## rhombohedral magnesium tin nitride (MgSnN2) (R-3m)
DFT-PBEsol results
lowest zone-center optical phonon frequency (negative if imaginary): 188.8 cm^-1

## Na3PSe4 (Pmn21)
PET-MAD-S 1.6 (machine-learned potential) results
lowest zone-center optical phonon frequency (negative if imaginary): 15.51 cm^-1

## orthorhombic BaAg2Pd (Cmcm)
PET-OMat-S (machine-learned potential) results
lowest zone-center optical phonon frequency (negative if imaginary): 43.35 cm^-1

## hexagonal SrCaNI (P6_3mc)
PET-OMat-S (machine-learned potential) results
lowest zone-center optical phonon frequency (negative if imaginary): 44.83 cm^-1

## monoclinic C20H12N4S4 (C2/c), at 1 GPa
PET-OMat-S+D3(BJ) (machine-learned potential) results
lowest zone-center optical phonon frequency (negative if imaginary): 35.81 cm^-1

## monoclinic Ti4Se3S (C2)
DFT-PBEsol results
lowest zone-center optical phonon frequency (negative if imaginary): 149.8 cm^-1

## TaZnAl2 (I4/mmm)
HSE12s results
lowest zone-center optical phonon frequency (negative if imaginary): 101.5 cm^-1

## Au6Cu2Zn (Fmmm)
PET-OMat-S (machine-learned potential) results
lowest zone-center optical phonon frequency (negative if imaginary): 54.10 cm^-1